First-principles data

rSCAN gives monoclinic CsRbHfBr4I2 (Cm, #8) an energy of mixing from Rb2HfBr4I2 and Cs2HfBr4I2 in the C2/m structure of 2.643 meV/atom.